| compound | space group | case | functional | remark | ΔE_sub [eV] |
|---|---|---|---|---|---|
| RuP3 | P-1 | Te substituting for P (site 4 of 6), 1 in 36 | HSE | doubtful: it includes the strain energy of another functional's geometry | 3.35 |
| CaGa₃Al | No. 107 | Cd-for-Al substitution (Cd_{Al}), 1 out of 9 | HSE | - | 0.17 |
| MoSi2-type Ti2Pd | I4/mmm | Ga substituting for Pd, 1 in 9 | r2SCAN+SOC | - | 0.48 |
| CuAu-type NbIr | - | Ni-for-Ir substitution (Ni_{Ir}), 1 out of 16 | r2SCAN+rVV10 | - | 0.86 |
| Pd₂Si | No. 157 | Li-for-Pd substitution (Li_{Pd}) (4-fold site), 1 out of 18 | HSE | - | 0.70 |
| TiMo₃Si₂C₆ | No. 156 | Nb-for-Ti substitution (Nb_{Ti}), 1 out of 4 | PET-OMat-S (machine-learned potential) | - | 0.83 |
| Cu₂Ti₃CrS₈ | No. 166 | Te-for-S substitution (Te_{S}) (next to 1 Cu and 3 Ti), 1 out of 16 | DFT-LDA | not the ground state; doubtful: it includes the strain energy of another functional's geometry | 2.04 |
| BeHg₃Te₄ | No. 38 | Ag-for-Hg substitution (Ag_{Hg}) (site 2 of 2), 1 out of 12 | SG4 | - | 0.42 |